* face-centered cubic zirconium, W$_{Zr}$ center, 1 in 27: AM05 average DOS within approximately ±0.4 eV of the Fermi level 1.512 states/eV per atom
* SnTiZrS$_6$ (space group P3m1, #156), Ta$_{Ti}$ center, 1 in 4: rVV10 largest local magnetic moment (spin contribution) 0.209 μB
* WIrCo2 (space group Cmcm), (110) surface, 9.1 Å film: DFT-HSE06 net magnetic moment μ 0.82 μB per atom
* ordered Mg$_{0.75}$Cd$_{0.25}$Se (space group P$\bar{4}$3m, #215): DFT-r2SCAN theoretical largest eigenvalue gap in the neighborhood of the Fermi level 2.616 eV, theoretical HOMO-LUMO gap 2.616 eV